{"formula": "Si2SSe3", "sg": "#8", "case": "Te_{Se} center (site 1 of 3), 1 in 24", "xc": "M08-HX", "theoretical maximum gap around the Fermi energy [eV]": 5.265, "theoretical occupied-unoccupied gap [eV]": 5.265}
{"formula": "MnRuIrGe(110) surface", "sg": "#216", "case": "4.2 Å film", "xc": "r²SCAN", "remark": "doubtful", "surface energy σ [J/m2]": 1.9}
{"formula": "Cs2Rh2SeS3", "sg": "#8", "xc": "MACE-MPA-0 (machine-learned potential)", "bulk elastic modulus [GPa]": 60}
{"formula": "Cs2Ni3S4", "sg": "Fmmm", "xc": "r2SCAN+rVV10", "theoretical maximum gap around the Fermi energy [eV]": 1.135, "theoretical occupied-unoccupied gap [eV]": 1.135}
{"formula": "LiFeCl4", "sg": "#82", "case": "Cd_{Li} center, 1 in 5", "xc": "r²SCAN", "cell spin magnetic moment [μB]": 24, "largest atomic spin magnetic moment [μB]": 3.905}
{"formula": "Zr8Au(110) surface", "sg": "#139", "case": "13.5 Å film", "xc": "HISS", "theoretical energy gap [eV]": 0.0}
{"formula": "La3Pt2In3", "sg": "P-62m", "case": "(10-10) surface, 20.2 Å film", "xc": "PET-OMat-S (machine-learned potential)", "surface energy σ [J/m2]": 0.9}
{"formula": "Mn2Co21B6", "sg": "#225", "case": "Cu_{Co} center (3-fold site), 1 in 21", "xc": "SOGGA11", "DOS near EF (about ±0.4 eV) [states/eV per atom]": 1.293, "spin polarization around the Fermi energy [%]": -21.36, "cell spin magnetic moment [μB]": 25, "largest atomic spin magnetic moment [μB]": 2.879}
{"formula": "Hf2TiNbSi8", "sg": "#6", "case": "Zr_{Hf} center (site 1 of 2), 1 in 4", "xc": "r²SCAN", "lattice parameter a [Å]": 7.199, "lattice parameter b [Å]": 3.619, "lattice parameter c [Å]": 7.331, "mean distance between the dopant and its 10 nearest neighbours [Å]": 2.789, "change in average atomic volume [%]": 0.428}
{"formula": "ZrTa2MoC3", "sg": "#8", "xc": "N12", "DOS near EF (about ±0.4 eV) [states/eV per atom]": 0.342}
{"formula": "Nb3Si5C8", "sg": "P3m1", "xc": "GGA-PBEsol", "DOS near EF (about ±0.4 eV) [states/eV per atom]": 0.353}
{"formula": "2H-NbS2", "sg": "#194", "case": "Bi_{S} center, 1 in 16", "xc": "r2SCAN+rVV10", "remark": "doubtful: the cells may differ in a second way, such as a distortion that only some of them made, so their differences needn't come from the stated change", "DOS near EF (about ±0.4 eV) [states/eV per atom]": 0.602}